DFT results

- decomposition of HCOOH* into CHOH* and O* over Rh(111) with MeCp preadsorbed at 1.9 × 10¹⁴ cm⁻², 1.57 nm² surface supercell: r2SCAN+rVV10//rev-vdW-DF2 (remark: the same calculation in rev-vdW-DF2 missed its lab check on clean surfaces' barriers; the slab's lower magnetic state isn't used) activation barrier relative to the adsorbed reactant 0.93 eV, reverse activation energy relative to the separately adsorbed products 0.88 eV, transition-state energy relative to the gas-phase reactant 0.14 eV
- reaction MoHCp(CO)3* → MoH(cyclo[CCHCHCHCH])(CO)3* + H* on Mo(110) precovered with 9.1 CO per nm², 1.75 nm² surface supercell: r2SCAN+rVV10//rev-vdW-DF2 (remark: the same calculation in rev-vdW-DF2 missed its lab check on clean surfaces' barriers; the barrier may be too high, as the path starts above the reactants' lowest state; a lower path, on which other bonds change too, may exist) activation barrier relative to the adsorbed reactant 3.01 eV